First-principles data

According to ωB97M-V/SMD//B3LYP-D4, the Al(OH)2(H2O)–SbH2 molecule in water (reactant state, dash marks the bond to be attacked) has a Wiberg bond index of the Al–Sb bond to the leaving group of 0.86, a net atomic charge of the aluminum centre from intrinsic atomic orbitals of 1.28 e, an IAO atomic charge on the departing Sb atom of -0.09 e, a HOMO energy level (E_HOMO) of -8.032 eV and a lowest virtual orbital energy εL (possibly a diffuse state) of 0.600 eV.